Simulation summary

formula & symmetry & case & method & remark & overall reaction energy per atom removed [eV] \\
\hline
fluorine-passivated wurtzite ZnO(10$\bar{1}$0) with 11.9 fluorine atoms per nm² & - & reaction Zn* + 2 F* + CH3OH(g) → Zn vacancy + ZnF(OCH3)(g) + HF(g) at a top Zn atom (originally bonded to 4 F and 1 O), 1.34 nm² surface cell & RPBE//r²SCAN+rVV10 & r2SCAN+rVV10 missed its lab check on which materials etch; the surface is metastable, as it has a lower form & 1.79 \\
MgCl$_2$ bulk phase & R-3m & etch reaction MgCl2(s) + HBr(g) → MgClBr(g) + HCl(g) & HSE06-D3(BJ)//r²SCAN+rVV10 & only r2SCAN+rVV10 has a lab check's verdict & 2.68 \\
beta-ZrF$_4$ (100) & - & reaction Zr* + 4 F* + 3 NH3(g) → Zr vacancy + ZrF(NH2)3(g) + 3 HF(g) at a top Zr atom (originally bonded to 6 F), 1.54 nm² surface cell & RPBE//r²SCAN+rVV10 & r2SCAN+rVV10 missed its lab check on which materials etch & 4.51 \\
fluorinated β-Ga$_2$O$_3$ (010) surface with an F coverage of 11.6 nm⁻² & - & reaction Ga* + 3 F* + 2 Ga(NMe2)3(g) → Ga vacancy + 3 GaF(NMe2)2(g) at a top Ga atom (originally bonded to 3 F and 2 O), 1.37 nm² surface cell & r²SCAN+rVV10 & this method missed its lab check on which materials etch; the surface is metastable, as it has a lower form & 4.27 \\
fluorinated α-Al$_2$O$_3$ (0001) surface with an F coverage of 10.2 nm⁻² & - & reaction Al* + 3 F* + 2 PMe3(g) → Al vacancy + AlF3(PMe3)2(g) at a top Al atom (originally bonded to 3 F and 3 O), after surface restructuring, in a cell of 1.37 nm² & r²SCAN+rVV10 & not checked against measurements; the starting site has a lower form; the surface has many rebuilt forms, and lower ones may exist & 2.40 \\
hexacoordinate site on the (01$\bar{1}$2) face of GaF$_3$ & - & reaction Ga* + 3 F* + 3 HCl(g) → Ga vacancy + GaCl3(g) + 3 HF(g) at a top Ga atom (originally bonded to 6 F), 2.01 nm² surface cell & ωB97M-V//r²SCAN+rVV10 & r2SCAN+rVV10 missed its lab check on which materials etch & 3.20 \\
bulk SnF4 & I4/mmm & etch reaction SnF4(s) + H2(g) → SnHF3(g) + HF(g) & r²SCAN+rVV10 & - & 2.26 \\
α-AlF3(01-12) with one added AlF3 unit & - & reaction Al* + 3 F* + HCOOH(g) → AlF2(HCOO)(g) + HF(g) at the added Al atom (originally bonded to 5 F), 1.92 nm² cell & rev-vdW-DF2//r²SCAN+rVV10 & r2SCAN+rVV10 missed its lab check on which materials etch & 2.59 \\
ScF$_3$ bulk phase & Pm-3m & etch reaction ScF3(s) + 2 HNMe2(g) → ScF(NMe2)2(g) + 2 HF(g) & ωB97M-V//r²SCAN+rVV10 & only r2SCAN+rVV10 has a lab check's verdict & 6.43 \\
LaF$_3$ bulk phase & P-3c1 & etch reaction LaF3(s) + 2 H2(g) → LaH2F(g) + 2 HF(g) & HSE06-D3(BJ)//r²SCAN+rVV10 & only r2SCAN+rVV10 has a lab check's verdict & 9.11 \\
(10$\bar{1}$4)-oriented NiCl$_2$ surface & - & reaction Ni* + 2 Cl* + HI(g) → Ni vacancy + NiClI(g) + HCl(g) at a top Ni atom (originally bonded to 5 Cl), 1.44 nm² surface cell & HSE06-D3(BJ)//r²SCAN+rVV10 & r2SCAN+rVV10 missed its lab check on which materials etch & 3.07 \\
CoCl2(10-14) & - & reaction Co* + 2 Cl* + CH3OH(g) → Co vacancy + CoCl(OCH3)(g) + HCl(g) at a top Co atom (originally bonded to 5 Cl), 1.49 nm² cell & RPBE//r²SCAN+rVV10 & r2SCAN+rVV10 missed its lab check on which materials etch & 1.48 \\
amorphous HfO$_2$ surface with an F coverage of 6.7 nm⁻² & - & reaction Hf* + 4 F* + 4 Hhfac(g) → Hf vacancy + Hf(hfac)4(g) + 4 HF(g) at a top Hf atom (originally bonded to 5 F and 1 O), 1.19 nm² surface cell & rev-vdW-DF2//r²SCAN+rVV10 & r2SCAN+rVV10 missed its lab check on which materials etch; one patch of a glass that a learned potential made; the surface is metastable, as it has a lower form & 3.11 \\
(100)-oriented HfF$_4$ surface & - & reaction Hf* + 4 F* + SiH4(g) → Hf vacancy + HfHF3(g) + SiH3F(g) at a top Hf atom (originally bonded to 6 F), 1.52 nm² surface cell & ωB97M-V//r²SCAN+rVV10 & r2SCAN+rVV10 missed its lab check on which materials etch & 4.58 \\
beta-ZrF$_4$ (100) & - & reaction Zr* + 4 F* + 4 SiI4(g) → Zr vacancy + ZrI4(g) + 4 SiFI3(g) at a top Zr atom (originally bonded to 6 F), 1.54 nm² surface cell & ωB97M-V//r²SCAN+rVV10 & r2SCAN+rVV10 missed its lab check on which materials etch & 2.57 \\
bulk Ir & Fm-3m & etch reaction Ir(s) + 2 HCl(g) + 2 PMe3(g) → IrCl2(PMe3)2(g) + H2(g) & rev-vdW-DF2//r²SCAN+rVV10 & only r2SCAN+rVV10 has a lab check's verdict & -0.97 \\
NiF$_2$ bulk phase & P42/mnm & etch reaction NiF2(s) + 2 CH4(g) → Ni(CH3)2(g) + 2 HF(g) & ωB97M-V//r²SCAN+rVV10 & only r2SCAN+rVV10 has a lab check's verdict; another spin state is close in energy & 6.21 \\
amorphous-phase HfOF$_2$ & - & reaction Hf* + 4 F* + 4 Hhfac(g) → Hf vacancy + Hf(hfac)4(g) + 4 HF(g) at a top Hf atom (originally bonded to 6 F), 1.39 nm² surface cell & HSE06-D3(BJ)//r²SCAN+rVV10 & r2SCAN+rVV10 missed its lab check on which materials etch; one site of one small amorphous model & 2.02 \\
(100)-oriented LiF surface & - & reaction Li* + F* + Ga(NMe2)3(g) → Li vacancy + Li(NMe2)(g) + GaF(NMe2)2(g) at a top Li atom (originally bonded to 5 F), 1.18 nm² surface cell & rev-vdW-DF2//r²SCAN+rVV10 & r2SCAN+rVV10 missed its lab check on which materials etch & 4.77 \\
fluorinated rutile SnO$_2$(110) surface with F coverage of 9.3 nm⁻² & - & reaction Sn* + 4 F* + 2 Al(CH3)3(g) → Sn vacancy + SnF2(CH3)2(g) + 2 AlF(CH3)2(g) at a top Sn atom (originally bonded to 5 O and 1 F), 1.29 nm² surface cell & r²SCAN+rVV10 & this method missed its lab check on which materials etch; sensitive to the slab's thickness & 2.70 \\
(010)-oriented YF$_3$ surface & - & reaction Y* + 3 F* + 2 CH4(g) → Y vacancy + YF(CH3)2(g) + 2 HF(g) at a top Y atom (originally bonded to 8 F), 1.66 nm² surface cell & r²SCAN+rVV10 & this method missed its lab check on which materials etch & 12.06 \\
bare bixbyite-type In$_2$O$_3$(111) & - & reaction In* + 3 CH3OH(g) → In vacancy holding 3 H + In(OCH3)3(g) at a top In atom (originally bonded to 5 O), 1.78 nm² surface cell & ωB97M-V//r²SCAN+rVV10 & r2SCAN+rVV10 missed its lab check on which materials etch & 1.69 \\
LaCl$_3$ bulk phase & P63/m & etch reaction LaCl3(s) + Hhfac(g) → LaCl2(hfac)(g) + HCl(g) & ωB97M-V//r²SCAN+rVV10 & only r2SCAN+rVV10 has a lab check's verdict & 3.13 \\
CuO bulk phase & P21/c & etch reaction CuO(s) + 2 HCOOH(g) → Cu(HCOO)2(g) + H2O(g) & r²SCAN+rVV10 & r2SCAN+rVV10 distorts this crystal's cell & 0.80 \\